- wurtzite BeO [P63mc], P on O's site, neutral, 1 unpaired electron, averaged over directions: PBEsol (partly with r²SCAN force constants) + T-matrix and Boltzmann transport (remark: the same calculation in r2SCAN missed its lab check; leaves out scattering by the defect's spin or reorientation; the change in the bonds probably reaches beyond the atoms calculated; from a small supercell, whose images affect the defect strongly; rough, as an atom is too loosely held to be harmonic) κ_L at 300 K with 1 × 10¹⁷ defects/cm³ 370 W/(m·K), k_L (300 K, defect conc. 1e18 cm⁻³) 360 W/(m·K), κ_lat(300 K) at a defect concentration of 1×10¹⁹ cm⁻³ 295 W/(m·K), lattice contribution to the thermal conductivity at 300 K with 1 × 10²⁰ defects per cm³ 124 W/(m·K), lattice thermal conductivity at 300 K for a defect concentration of 1 × 10²¹ cm⁻³ 23.8 W/(m·K)
- bixbyite indium sesquioxide [No. 206], V_O, neutral charge state, defect density 1×10²⁰ cm⁻³: PBEsol (partly with r²SCAN force constants) + T-matrix and Boltzmann transport (remark: the same calculation in r2SCAN missed its lab check; a lower structure may have been missed; this charge state may not be the stable one) 300 K lattice thermal conductivity with phonon MFPs boundary-limited to 20 nm 3.14 W/(m·K), 300 K lattice thermal conductivity with phonon MFPs boundary-limited to 100 nm 4.64 W/(m·K), 300 K lattice thermal conductivity with phonon MFPs boundary-limited to 1000 nm 6.99 W/(m·K)
- AlSb [F-43m], C on Sb's site, charge -1, no free-carrier scattering, 1e20 defects/cm³: PBEsol (partly with r²SCAN force constants) + T-matrix and Boltzmann transport (remark: the same calculation in r2SCAN missed its lab check on dopants that give free carriers) LTC at 300 K with the defect modelled solely by its mass difference ΔM 26.4 W/(m·K)
- zinc-blende gallium(III) phosphide, Zr on the Ga site (ZrGa), 1×10²⁰ cm⁻³ of defects in the +1 charge state, neglecting phonon-carrier scattering: HSE06 (partly with r²SCAN force constants) + T-matrix and Boltzmann transport (remark: the same calculation in r2SCAN missed its lab check on dopants that give free carriers; the defect's scattering is probably a little low; from a small supercell, whose images affect the defect strongly) lattice thermal conductivity κ_L at 300 K including only the force-constant perturbation of the defect 43.0 W/(m·K)
- wurtzite aluminum nitride, Fe interstitial (Fe_i), q = +1, S = 3/2, n_def = 1×10²⁰ cm⁻³, without phonon–carrier scattering, orientational average: HSE06 (partly with r²SCAN force constants) + T-matrix and Boltzmann transport (remark: the same calculation in r2SCAN missed its lab check on dopants that give free carriers; the defect's scattering is probably a little low; leaves out scattering by the defect's spin or reorientation) lattice thermal conductivity at 300 K with defect scattering from force-constant changes only (defect mass neglected) 209 W/(m·K)
- wurtzite gallium(III) nitride, Bi on the Ga site (BiGa), neutral charge state, defect density 1×10²⁰ cm⁻³: PBEsol (partly with r²SCAN force constants) + T-matrix and Boltzmann transport (remark: the same calculation in r2SCAN missed its lab check) lattice thermal conductivity perpendicular to the c axis at 300 K 77.8 W/(m·K), lattice contribution to the thermal conductivity in the c direction at 300 K 75.9 W/(m·K)
- 3C-SiC [F-43m], La on C's site, charge +3, La relaxed off the site, no free-carrier scattering: HSE06 (partly with r²SCAN force constants) + T-matrix and Boltzmann transport (remark: the same calculation in r2SCAN missed its lab check on dopants that give free carriers; the defect's scattering is probably a little low; may not be converged in the phonon mesh; from a small supercell, whose images affect the defect strongly) κ_L at 300 K with 1 × 10¹⁷ defects/cm³ 535 W/(m·K), k_L (300 K, defect conc. 1e18 cm⁻³) 496 W/(m·K), κ_lat(300 K) at a defect concentration of 1×10¹⁹ cm⁻³ 342 W/(m·K), lattice contribution to the thermal conductivity at 300 K with 1 × 10²⁰ defects per cm³ 130 W/(m·K)
- MgO [Fm-3m], Ni on Mg's site, neutral, 2 unpaired electrons: PBEsol (partly with r²SCAN force constants) + T-matrix and Boltzmann transport (remark: the same calculation in r2SCAN missed its lab check; leaves out scattering by the defect's spin or reorientation) κ_L at 300 K with 1 × 10¹⁷ defects/cm³ 54.2 W/(m·K), k_L (300 K, defect conc. 1e18 cm⁻³) 54.1 W/(m·K), κ_lat(300 K) at a defect concentration of 1×10¹⁹ cm⁻³ 52.9 W/(m·K), lattice contribution to the thermal conductivity at 300 K with 1 × 10²⁰ defects per cm³ 45.7 W/(m·K), lattice thermal conductivity at 300 K for a defect concentration of 1 × 10²¹ cm⁻³ 27.8 W/(m·K)
- α-aluminium oxide [No. 167], vanadium on the Al site, q = -1, S = 3/2, n_def = 1×10²⁰ cm⁻³, without phonon–carrier scattering, orientational average: HSE06 (partly with r²SCAN force constants) + T-matrix and Boltzmann transport (remark: the same calculation in r2SCAN missed its lab check on dopants that give free carriers; leaves out scattering by the defect's spin or reorientation) LTC at 300 K with the defect modelled solely by its mass difference ΔM 35.2 W/(m·K)
- monoclinic hafnium dioxide [No. 14], S on the O site (SO), neutral defect at a three-coordinate O site, S displaced from the site on relaxation, isotropic average: PBEsol (partly with r²SCAN force constants) + T-matrix and Boltzmann transport (remark: the same calculation in r2SCAN missed its lab check; the host's anharmonic force constants fit less well than usual) κ_L at 300 K with 1 × 10¹⁷ defects/cm³ 13.1 W/(m·K), k_L (300 K, defect conc. 1e18 cm⁻³) 13.1 W/(m·K), κ_lat(300 K) at a defect concentration of 1×10¹⁹ cm⁻³ 12.9 W/(m·K), lattice contribution to the thermal conductivity at 300 K with 1 × 10²⁰ defects per cm³ 11.2 W/(m·K), lattice thermal conductivity at 300 K for a defect concentration of 1 × 10²¹ cm⁻³ 6.59 W/(m·K)
- cubic diamond (carbon), substitutional Ca atom (CaC), 1×10²⁰ cm⁻³ of defects in the -2 charge state, neglecting phonon-carrier scattering: PBEsol (partly with r²SCAN force constants) + T-matrix and Boltzmann transport (remark: the same calculation in r2SCAN missed its lab check on dopants that give free carriers; from a small supercell, whose images affect the defect strongly) 300 K lattice thermal conductivity with phonon MFPs boundary-limited to 20 nm 61.4 W/(m·K), 300 K lattice thermal conductivity with phonon MFPs boundary-limited to 100 nm 160 W/(m·K), 300 K lattice thermal conductivity with phonon MFPs boundary-limited to 1000 nm 298 W/(m·K)
- indium gallium zinc oxide [No. 160], As on the Ga site (AsGa), ordered approximant, +2 charged defect, excl. free-carrier scattering, directional avg.: PBEsol (partly with r²SCAN force constants) + T-matrix and Boltzmann transport (remark: the same calculation in r2SCAN missed its lab check on dopants that give free carriers; the defect's scattering is probably a little low; the real, disordered material conducts heat much less well) κ_L at 300 K with 1 × 10¹⁷ defects/cm³ 23.2 W/(m·K), k_L (300 K, defect conc. 1e18 cm⁻³) 23.2 W/(m·K), κ_lat(300 K) at a defect concentration of 1×10¹⁹ cm⁻³ 22.9 W/(m·K), lattice contribution to the thermal conductivity at 300 K with 1 × 10²⁰ defects per cm³ 21.0 W/(m·K), lattice thermal conductivity at 300 K for a defect concentration of 1 × 10²¹ cm⁻³ 14.4 W/(m·K)
- beta-silicon nitride, B on the Si site (BSi), direction-averaged, q = -1, n_def = 1e20 cm⁻³, carrier-phonon scattering not included: PBEsol (partly with r²SCAN force constants) + T-matrix and Boltzmann transport (remark: the same calculation in r2SCAN missed its lab check on dopants that give free carriers; the defect's scattering is probably a little low; this method makes the pure crystal's conductivity far too high) lattice thermal conductivity κ_L at 300 K including only the force-constant perturbation of the defect 143 W/(m·K)
- zinc-blende InP [F-43m], interstitial H, charge +1, no free-carrier scattering, 1e20 defects/cm³: PBEsol (partly with r²SCAN force constants) + T-matrix and Boltzmann transport (remark: the same calculation in r2SCAN missed its lab check on dopants that give free carriers; the defect's scattering is probably a little low; rough, as an atom is too loosely held to be harmonic) lattice thermal conductivity at 300 K with defect scattering from force-constant changes only (defect mass neglected) 17.1 W/(m·K)
- wurtzite zinc(II) oxide, Ni on the Zn site (NiZn), q = +1, S = 3/2, n_def = 1×10²⁰ cm⁻³, without phonon–carrier scattering, orientational average: HSE06 (partly with r²SCAN force constants) + T-matrix and Boltzmann transport (remark: the same calculation in r2SCAN missed its lab check on dopants that give free carriers; the defect's scattering is probably a little low; leaves out scattering by the defect's spin or reorientation) lattice thermal conductivity κ_L at 300 K including only the force-constant perturbation of the defect 50.1 W/(m·K)
- diamond-cubic germanium [No. 227], substitutional Ta atom (TaGe), charge state -1, 2 unpaired electrons, free-carrier scattering neglected, defect concentration 1 × 10²⁰ cm⁻³: PBEsol (partly with r²SCAN force constants) + T-matrix and Boltzmann transport (remark: the same calculation in r2SCAN missed its lab check on dopants that give free carriers; leaves out scattering by the defect's spin or reorientation; from a small supercell, whose images affect the defect strongly; the host's gap nearly or wholly closes in this functional; sensitive to a small gap between the defect's levels) 300 K lattice thermal conductivity with phonon MFPs boundary-limited to 20 nm 5.37 W/(m·K), 300 K lattice thermal conductivity with phonon MFPs boundary-limited to 100 nm 9.34 W/(m·K), 300 K lattice thermal conductivity with phonon MFPs boundary-limited to 1000 nm 14.7 W/(m·K)
- β-gallia, Sc on the Ga site (ScGa), Ga(oct) site, charge state 0, directional average: PBEsol (partly with r²SCAN force constants) + T-matrix and Boltzmann transport (remark: the same calculation in r2SCAN missed its lab check) κ_L at 300 K with 1 × 10¹⁷ defects/cm³ 17.0 W/(m·K), k_L (300 K, defect conc. 1e18 cm⁻³) 17.0 W/(m·K), κ_lat(300 K) at a defect concentration of 1×10¹⁹ cm⁻³ 16.9 W/(m·K), lattice contribution to the thermal conductivity at 300 K with 1 × 10²⁰ defects per cm³ 16.5 W/(m·K), lattice thermal conductivity at 300 K for a defect concentration of 1 × 10²¹ cm⁻³ 13.6 W/(m·K)
- zinc-blende GeSi [F-43m], Pb on Si's site, ordered model, neutral, 1e20 defects/cm³: HSE06 (partly with r²SCAN force constants) + T-matrix and Boltzmann transport (remark: the same calculation in r2SCAN missed its lab check; the real, disordered material conducts heat much less well) LTC at 300 K with the defect modelled solely by its mass difference ΔM 42.2 W/(m·K), lattice thermal conductivity κ_L at 300 K including only the force-constant perturbation of the defect 91.5 W/(m·K)
- cubic aluminium phosphide, O interstitial (O_i), 1×10²⁰ cm⁻³ of defects in the -2 charge state, neglecting phonon-carrier scattering: PBEsol (partly with r²SCAN force constants) + T-matrix and Boltzmann transport (remark: the same calculation in r2SCAN missed its lab check on dopants that give free carriers; the defect's scattering is probably a little low) 300 K lattice thermal conductivity with phonon MFPs boundary-limited to 20 nm 8.24 W/(m·K), 300 K lattice thermal conductivity with phonon MFPs boundary-limited to 100 nm 15.5 W/(m·K), 300 K lattice thermal conductivity with phonon MFPs boundary-limited to 1000 nm 27.8 W/(m·K)
- rutile SnO2 [P42/mnm], Ca on Sn's site, charge -2, no free-carrier scattering, 1e20 defects/cm³, averaged over directions: HSE06 (partly with r²SCAN force constants) + T-matrix and Boltzmann transport (remark: the same calculation in r2SCAN missed its lab check on dopants that give free carriers) LTC at 300 K with the defect modelled solely by its mass difference ΔM 42.1 W/(m·K)
- diamond cubic silicon, substitutional Se atom (SeSi), charge state +1, 1 unpaired electron, free-carrier scattering neglected, defect concentration 1 × 10²⁰ cm⁻³: r²SCAN + T-matrix and Boltzmann transport (remark: this method missed its lab check on dopants that give free carriers; leaves out scattering by the defect's spin or reorientation) 300 K lattice thermal conductivity with phonon MFPs boundary-limited to 20 nm 12.7 W/(m·K), 300 K lattice thermal conductivity with phonon MFPs boundary-limited to 100 nm 22.4 W/(m·K), 300 K lattice thermal conductivity with phonon MFPs boundary-limited to 1000 nm 34.3 W/(m·K)
- zinc-blende AlAs [F-43m], Ru on Al's site, charge +1, no free-carrier scattering, 1e20 defects/cm³: r²SCAN + T-matrix and Boltzmann transport (remark: this method missed its lab check on dopants that give free carriers; the defect's scattering is probably a little low) 300 K lattice thermal conductivity with phonon MFPs boundary-limited to 20 nm 7.56 W/(m·K), 300 K lattice thermal conductivity with phonon MFPs boundary-limited to 100 nm 16.7 W/(m·K), 300 K lattice thermal conductivity with phonon MFPs boundary-limited to 1000 nm 30.6 W/(m·K)
- zinc-blende gallium(III) arsenide, Ru on the Ga site (RuGa), 1×10²⁰ cm⁻³ of defects in the +1 charge state, neglecting phonon-carrier scattering: r²SCAN + T-matrix and Boltzmann transport (remark: this method missed its lab check on dopants that give free carriers; the defect's scattering is probably a little low) lattice thermal conductivity κ_L at 300 K including only the force-constant perturbation of the defect 36.1 W/(m·K)
- zinc-blende indium(III) arsenide, Mg on the In site (MgIn), 1×10²⁰ cm⁻³ of defects in the -1 charge state, neglecting phonon-carrier scattering: PBEsol (partly with r²SCAN force constants) + T-matrix and Boltzmann transport (remark: the same calculation in r2SCAN missed its lab check on dopants that give free carriers; the defect's scattering is probably a little low; the change in the bonds probably reaches beyond the atoms calculated; the host's gap nearly or wholly closes in this functional) 300 K lattice thermal conductivity with phonon MFPs boundary-limited to 20 nm 2.74 W/(m·K), 300 K lattice thermal conductivity with phonon MFPs boundary-limited to 100 nm 5.35 W/(m·K), 300 K lattice thermal conductivity with phonon MFPs boundary-limited to 1000 nm 9.88 W/(m·K)
- rutile germanium oxide, P on the Ge site (PGe), direction-averaged, q = +1, n_def = 1e20 cm⁻³, carrier-phonon scattering not included: PBEsol (partly with r²SCAN force constants) + T-matrix and Boltzmann transport (remark: the same calculation in r2SCAN missed its lab check on dopants that give free carriers; the defect's scattering is probably a little low) 300 K lattice thermal conductivity with phonon MFPs boundary-limited to 20 nm 12.5 W/(m·K), 300 K lattice thermal conductivity with phonon MFPs boundary-limited to 100 nm 22.0 W/(m·K), 300 K lattice thermal conductivity with phonon MFPs boundary-limited to 1000 nm 32.9 W/(m·K)